DFT results

At the SOGGA level, MgNi2Ga (space group P4/mmm) shows a density of states within about 0.2 eV of the Fermi level of 0.592 states/eV per atom, a mean Fermi velocity of 4.397 10⁵ m/s, a shear modulus (Hill average) of 49.44 GPa, a Young's modulus (Hill average) of 132.6 GPa, an elastic constant C11 of 226.5 GPa and an elastic constant C12 of 59.62 GPa.
According to AM05, BaSrNb2O6 (space group Fm-3m) (pressure: 10 GPa) has a density of states within about 0.2 eV of the Fermi level of 0.219 states/eV per atom.